| Crystal | Symmetry | Theory | Calculated band gap [eV] |
|---|---|---|---|
| HfZrCr2N4 | Pmm2 | DFT (PBE) | 0.00 |